DFT (r2SCAN) run on orthorhombic B₇ReSc₃ [Cmcm, #63] (remark: the magnetic order is undecided) finished: maximum atomic magnetic moment μ_max = 0.31 μ_B, volume magnetization μ0M = 0.05 T, Fermi-level spin polarization magnitude = 34 %, E(lowest non-FM order) − E(FM) = 3 meV per magnetic atom
r2SCAN+rVV10 run on monoclinic Nb₂O₆Y [C2/m, #12] finished: maximum atomic magnetic moment μ_max = 0.21 μ_B, volume magnetization μ0M = 0.00 T, Fermi-level spin polarization magnitude = 0.00 %, E(lowest non-FM order) − E(FM) = -5 meV per magnetic atom
r2SCAN+rVV10 run on monoclinic Te₂V [C2/m, #12] (remark: the magnetic order is undecided) finished: maximum atomic magnetic moment μ_max = 1.55 μ_B, volume magnetization μ0M = 0.20 T, Fermi-level spin polarization magnitude = 57 %, E(lowest non-FM order) − E(FM) = 2 meV per magnetic atom
DFT (r2SCAN) run on cubic Gd₃O₁₂Sc₅ [Ia-3d, #230] (remark: the magnetic order is undecided) finished: maximum atomic magnetic moment μ_max = 6.90 μ_B, volume magnetization μ0M = 0.00 T, E(lowest non-FM order) − E(FM) = 0.0 meV per magnetic atom